Computed values

According to r2SCAN+rVV10, a Cl atom (in BCl2; bonded to B, and to Ga of the surface) of reacted BCl3 (split into BCl2 (on Ga and O) and Cl (on Ga)) on β-Ga2O3 (010) surface without adsorbates (at a coverage of 0.73/nm²) (remark: the surface is metastable, as it has a lower form; other products may be lower) has a length of the Cl–B bond of 1.99 Å, an adsorbate–substrate bond distance d(Cl–Ga) of 2.35 Å and a vertical position with respect to the top non-H surface atom prior to adsorption of 1.7 Å.

According to r2SCAN+rVV10, a Cl atom (bonded to B, and to Al of the surface; one of 2 alike) of intact adsorbed BCl3 on AlN(0001) with a 3:4 ratio of adsorbed F to top-layer Al (at a coverage of 1.00/nm²) (remark: the slab has an unscreened polarization field; a bond of the surface opens) has a length of the Cl–B bond of 1.89 Å, an adsorbate–substrate bond distance d(Cl–Al) of 2.30 Å and a vertical position with respect to the top non-H surface atom prior to adsorption of 0.5 Å.

According to r2SCAN+rVV10, a Cl atom (in BCl2; bonded to B, and to 3 Ta of the surface) of the adsorbed product of the step BCl3 → BCl2* + Cl* on uncovered (110) face of tantalum (at a coverage of 0.81/nm²) (remark: the product may have lower forms) has a length of the Cl–B bond of 2.01 Å, a shortest Cl–Ta bond length to the surface of 2.51 Å, a longest Cl–Ta bond length to the surface of 2.78 Å and a vertical position with respect to the top non-H surface atom prior to adsorption of 2.0 Å.

According to r2SCAN+rVV10, a Cl atom (in BCl2; bonded to B, and to Al of the surface) of reacted BCl3 (split into BCl2 (on Al and O) and Cl (on Al)) on clean amorphous Al2O3 surface (at a coverage of 0.90/nm²) (remark: one small patch, and a learned potential made the glass; other products may be lower) has a length of the Cl–B bond of 2.07 Å, an adsorbate–substrate bond distance d(Cl–Al) of 2.26 Å and a vertical position with respect to the top non-H surface atom prior to adsorption of 1.5 Å.